Computed values

- amorphous phase of In-Ga-Zn-O with 2:3:1 cation stoichiometry, Ga atom (bonded to 4 O; 2.63 Å from the defect) at interstitial H (charge -1; as a hydroxyl; nearest metals Zn at 2.5 Å, Ga at 2.6 Å, In at 2.8 Å, In at 2.9 Å and In at 3.0 Å): LAK on r2SCAN geometries (remark: such values missed their lab check; a learned potential made the glass; metals trap two of the electrons, and in HSE06 such forms are almost never as stable as charge +1; includes a lasting rearrangement of the glass; the sign means little, as η is near 1) ⁷¹Ga NMR quadrupolar coupling parameter C_Q -19.9 MHz
- adsorbed SiH3F on the Si-terminated (011) facet of IrSi (axes chosen so that b < a < c): detailed balance with unit sticking on optB88-vdW//rev-vdW-DF2 (remark: the same calculation in rev-vdW-DF2 missed its lab check on binding energies; some starts fell apart, so it may be short-lived) log₁₀ of the desorption rate coefficient in s⁻¹ at 200 °C 12.1, log₁₀ of the desorption rate coefficient in s⁻¹ at 300 °C 12.5, log₁₀ of the desorption rate coefficient in s⁻¹ at 400 °C 12.7
- α-cristobalite SiO2(101) with 4.9 single silanols per nm², surface O atom (bonded to Si, and to Hf of the adsorbate; 0.3 Å below the adsorbate-free surface's top heavy atom) beside the adsorbed product of the step O-HfCl(OH)2* + H2O → O-Hf(OH)3* + HCl (earlier: HfCl4 binds at O-H and loses Cl as HCl, then H2O replaces the grafted group's Cl with OH, releasing HCl (twice)), coverage 0.61 per nm²: r2SCAN ΔSCF on r2SCAN+rVV10 geometries (remark: its lab check passed, but had no case like this; the product may have lower forms) O 1s core ionization energy (relative to the vacuum level of the surface with no adsorbate, calibrated using one experimental peak) 537.18 eV, O 1s CLS relative to the substrate component -0.79 eV, O 1s core-level shift excluding final-state screening, relative to the same line of the substrate -0.33 eV, final-state contribution to the O 1s core-level shift relative to the substrate peak -0.46 eV
- the gas-phase ion-pair formation e⁻ + GeCl2(NMe2)2 → GeCl(NMe2)2⁺ + Cl⁻ + e⁻: B2GP-PLYP-D3(BJ)//ωB97X-D3(BJ) (remark: not checked against measurements) thermochemical onset at 0 K 6.90 eV
- beta-Ga2O3, (H_i–N_O) defect complex, in its lowest form at each charge: DD-r2SCAN (remark: the pair may not be bound; the supercell may bias an open shell's anisotropy; not checked against measurements) minimum principal component of the elastic dipole tensor, charge state +3, Fermi level at the valence band maximum (positive for expansion) -0.8 eV, intermediate principal value of the elastic dipole tensor (positive = expansive) for charge state +3, Fermi level at the VBM 13.6 eV, highest elastic dipole principal value for the defect with charge +3, Fermi level at the top of the valence band (expansion positive) 17.9 eV
- the reaction SiH2OCH(CH2N(CH3)2)(CH3)* → dmap* + SiH2* on Cu(111), dmap: 1-dimethylamino-2-propoxide: RPBE//rev-vdW-DF2 (remark: not checked against measurements) reaction energy with each species adsorbed separately 0.90 eV
- amorphous Ga-Zn oxide (Ga:Zn = 1:1), Ga atom (neighbours O at 1.88, 1.89, 1.95, 1.99 and 2.00 Å; nearest metal Ga at 3.11 Å; 5.58 Å from the defect) at an O vacancy holding one H (charge 0; as H on metal; the missing O was bonded to 2 Ga and 1 Zn; nearest metals Zn at 1.9 Å, Ga at 1.9 Å, Ga at 2.3 Å, Zn at 3.3 Å and Ga at 3.3 Å): LAK on r2SCAN geometries (remark: a learned potential made the glass; this form is never the stable one in HSE06) s-channel spin population in the atom's projector augmented-wave sphere -0.001 electrons, on-site p spin magnetisation within the PAW radius -0.002 electrons, d-projected spin population within the atomic PAW sphere 0.000 electrons
- dissociation of adsorbed HCHO into adsorbed CH2 and O on F-precovered Ir(111) (13.6 F atoms per nm²), 1.03 nm² cell: optB88-vdW//rev-vdW-DF2 (remark: the same calculation in rev-vdW-DF2 missed its lab check on clean surfaces' barriers; the barrier may be too high, as the path starts above the reactants' lowest state) reaction barrier measured from the adsorbed reactant 1.59 eV, reverse reaction barrier with respect to separately adsorbed products 0.17 eV
- polar orthorhombic (Pca21) HfO2 with Sn on 6.25% of the cation sites, stress-free, one quasi-random Hf30Sn2O64 cell: HSE06 (remark: not checked against measurements) one third of the trace of the optical dielectric tensor 4.41
- Ce-substituted Pca2₁ ZrO2, 6.25% of cation sites, (001) film at -1% biaxial strain, one quasi-random Zr30Ce2O64 cell, lowest unconstrained path found for polarization reversal in 32 formula units: r2SCAN+rVV10 volume per cation at the transition state 33.97 Å3, computed Eg (at the transition state) 2.58 eV
- a-GaZnO (Ga:Zn = 5:1), H atom (neighbours Ga at 1.67 Å (which has 4 O), Ga at 1.94 Å (4 O); nearest O at 2.43 and 2.52 Å) at an O vacancy holding two H (charge +1; as one H on metal and a hydroxyl; the missing O was bonded to 3 Ga; nearest metals Ga at 1.8 Å, Ga at 1.9 Å, Ga at 2.3 Å, Zn at 2.8 Å and Ga at 3.0 Å): r2SCAN (remark: not checked against measurements; a learned potential made the glass; this form is never the stable one in HSE06) Fermi contact term of the ¹H hyperfine interaction 21.6 MHz, smallest-magnitude eigenvalue of the ¹H hyperfine matrix 18.6 MHz, ¹H HFCC (intermediate-magnitude principal component) 19.4 MHz, largest-magnitude principal value of the ¹H hyperfine tensor 26.6 MHz
- the reaction 5 Al(CH3CH(CH2)CH3)3(g) + TiCpCl3(g) → Al3Ti(s) + AlCp(g) + AlCl3(g) + 15 CH3C(CH2)CH3(g) + 15/2 H2(g): r2SCAN+rVV10//rev-vdW-DF2 (remark: this method missed its lab check, putting depositions too far uphill) reaction energy without zero-point or thermal corrections 12.97 eV, thermodynamic driving force as ΔG of reaction at 200 °C, each gas at 1 bar -2.18 eV, thermodynamic driving force as ΔG of reaction at 300 °C, each gas at 1 bar -4.86 eV, thermodynamic driving force as ΔG of reaction at 400 °C, each gas at 1 bar -7.55 eV
- an isolated pair of neutral Te and Lu atoms, lowest electronic state found, classical scattering by the repulsive part of the potential, Lu striking Te at rest, by laboratory energy: scalar-relativistic r2SCAN (remark: not checked against measurements) elastic stopping cross section at 237 eV 656 eV Å², elastic stopping cross section at 711 eV 1250 eV Å², elastic stopping cross section at 2371 eV 2370 eV Å², elastic stopping cross section at 7114 eV 4000 eV Å²
- gas-phase dissociative ionization e⁻ + Nb(NtBu)H2 → NbH2⁺ (rearranged) + NtBu + 2 e⁻: PBE0-D3(BJ)//ωB97X-D3(BJ) (remark: not checked against measurements) thermochemical onset at 0 K 12.55 eV
- reaction P(SH)2(g) + e⁻ → P(SH)⁺(g) + SH(g) + 2e⁻: PBE0-D3(BJ)//ωB97X-D3(BJ) (remark: not checked against measurements) thermochemical onset at 0 K 11.16 eV
- Au [Fm-3m], Ag_Au at the (111) intrinsic stacking fault: r2SCAN (VASP) defect relaxation volume away from the fault, in the bulk-like region -0.3 Å3
- cyclo-CH(Si)CHCHCHCH/Ti5Si3(0001) (Si/Ti termination): rev-vdW-DF2 (remark: this method missed its lab check; the program warned about an electronic state; some starts fell apart, so it may be short-lived) formation energy taking SiH4(g), CH4(g) and H2(g) as reference states 4.44 eV
- dissociation of adsorbed CH3CC into adsorbed CH2CC and adsorbed H on the Ru/Si-terminated (110) surface of CsCl-type RuSi: harmonic transition-state theory on r2SCAN+rVV10//rev-vdW-DF2 (remark: the same calculation in rev-vdW-DF2 missed its lab check on barriers) decadic logarithm of the forward rate coefficient in s⁻¹ at 200 °C -0.7, decadic logarithm of the forward rate coefficient in s⁻¹ at 300 °C 1.6, decadic logarithm of the forward rate coefficient in s⁻¹ at 400 °C 3.2, log10 of the reverse rate coefficient in s⁻¹ per surface site at 300 °C, for unit coverages of the reacting species 5.5
- 0.25 ML O(hcp)/Ru(0001)-(2×2), Br atom (bonded to 3 Ru of the surface) of adsorbed atomic Br, coverage 0.99 per nm²: r2SCAN+rVV10 shortest Br–Ru bond length to the surface 2.60 Å, length of the longest bond from bromine to surface ruthenium 2.61 Å, perpendicular height above the outermost heavy atom of the adsorbate-free substrate 1.0 Å
- polar o-Hf0.5Zr0.5O2 with 6.25% of the cations replaced by Sc and 1.56% of the O sites left vacant as compensation, (111) film at +2% biaxial strain, one quasi-random Hf15Zr15Sc2O63 cell: r2SCAN+rVV10 volume per cation 34.25 Å3, mean anion polar displacement (fluorite reference) 0.249 Å, average in-plane normal stress, (σ1 + σ2)/2, tension positive 6.3 GPa
- perovskite polymorph of PbTiO3, (001) film at -3% biaxial strain, space group P4mm, pseudocubic axes a ≤ b: PBEsol (remark: not checked against measurements; functionals give different forms of the perovskite cell) mean Ti polar displacement ⟨ua⟩ 0.000 Å, average Ti polar off-centering along b 0.000 Å, average polar displacement of Ti along c 0.358 Å
- otherwise H-terminated Si(110), band of the Si-H stretch of SiH bonded to three Si (one mode per cell) at the reacting site after the step SiH3* → SiH* + H2(g) (at two bonded surface atoms (Si-SiH3 and Si-H)), 1.3 nm² cell: PBEsol (remark: the product may have lower forms) average interatomic distance in the bonds that stretch 1.507 Å
- Ti-site co-substituted SrTiO3 perovskite (1 Sc + 1 Ta, 8-f.u. cell), lowest arrangement found, stress-free, space group Cm, pseudocubic axes a ≤ b ≤ c, single domain at 0 K and fixed strain: LDA (remark: the same calculation in r2SCAN+rVV10 missed its lab check; a very soft mode makes the permittivity uncertain along one axis; functionals give different space groups; the cell is polar, so this may be a frozen ferroelectric's response; omits the quantum motion that keeps real SrTiO3 non-polar) smallest eigenvalue of the static dielectric tensor 101, middle principal value of the diagonalised static permittivity tensor 293, largest principal component of the total (electronic + ionic) static dielectric tensor 960
- ZnSe [F-43m], Sb on Se's site at the coherent twin boundary on (111), a rotation twin, charge -1: PBEsol on r2SCAN geometries (remark: not checked against measurements) dopant segregation energy at the site closest to the fault plane, taken from the side of the polar fault with the lower dopant energy, negative values meaning segregation is favored 0.008 eV, minimum segregation energy over sites near the planar fault, for the side of the polar fault on which the defect has the lower energy, negative if bound to the fault 0.003 eV
- amorphous In-Ga-Zn oxide (In:Ga:Zn = 10:1:1), O atom (bonded to 3 In and 1 Zn; 3.05 Å from the defect) at an O vacancy holding one H (charge -1; as H on metal; the missing O was bonded to 3 In; nearest metals Ga at 1.6 Å, In at 2.1 Å, In at 2.1 Å, In at 2.2 Å and In at 3.9 Å): HSE06 on r2SCAN geometries (remark: such values missed their lab check; a learned potential made the glass; it may ionize in a larger cell; metals trap two of the electrons, and in HSE06 such forms are almost never as stable as charge +1) C_Q(¹⁷O) 2.34 MHz
- Rh [Fm-3m], freestanding 1.14-nm-thick (100)-oriented thin film, 6 atomic layers, with 6.9 N atoms/nm² adsorbed in an ordered layer on the top face, 300 K, current along [001]: r2SCAN (remark: not checked against measurements) ballistic conductance per unit width at E − EF = -0.2 eV 20.0 G₀/nm, ballistic conductance per unit width at E − EF = -0.1 eV 20.8 G₀/nm, ballistic conductance per unit width at E − EF = +0.1 eV 21.6 G₀/nm, ballistic conductance per unit width at E − EF = +0.2 eV 20.9 G₀/nm
- Ni(CO)4 on hydroxylated α-Al2O3(0001) with 15.3 bridging OH per nm², coverage 0.73 per nm², intact: rev-vdW-DF2//r2SCAN+rVV10 (remark: not checked against measurements) adsorption energy (negative if bound) -0.42 eV
- a free-standing (101) film of 8 cation layers cut from polar orthorhombic (Pca21) ZrO2, polar axis c, with 1 H2O taken up on each face per 37 Å² cell: r2SCAN on r2SCAN+rVV10 geometries (remark: not checked against measurements) parent-crystal ΔE vs. bulk monoclinic (P21/c) 50.0 meV per cation
- an isolated pair of neutral Mo and Sb atoms, lowest electronic state found, head-on collision, by centre-of-mass energy: scalar-relativistic ωB97M-V (remark: not checked against measurements) distance of closest approach r0 at E = 1000 eV 0.705 Å, distance of closest approach r0 at E = 3000 eV 0.504 Å
- gas-phase dissociation LaMeCl2 → LaMeCl + Cl: r2SCAN-D4//ωB97X-D3(BJ) (remark: not checked against measurements) ΔE_diss(0 K) 5.25 eV
- amorphous phase of In-Ga-Zn-O with 2:2:1 cation stoichiometry, Zn atom (bonded to 3 O; to 4 O without the defect; 3.48 Å from the defect) at interstitial H (charge -1; as a hydroxyl; nearest metals In at 2.5 Å, Zn at 2.5 Å, In at 2.9 Å, Zn at 3.0 Å and In at 3.2 Å): r2SCAN (remark: not checked against measurements; a learned potential made the glass; metals trap two of the electrons, and in HSE06 such forms are almost never as stable as charge +1; includes a lasting rearrangement of the glass; without the cell's charged background, about 0.2 eV higher per unit of positive charge; with the core hole its sign may differ) initial-state zinc 1s core-electron binding energy minus its mean value in the film without defects 0.33 eV, initial-state ΔBE(Zn 1s) vs. the same atom without the defect 0.58 eV
- gas-phase dissociative ionization e⁻ + TiCp(OH)3 → Ti(OH)3 + Cp⁺ + 2 e⁻: B2GP-PLYP-D3(BJ)//ωB97X-D3(BJ) (remark: not checked against measurements) thermochemical onset at 0 K 11.30 eV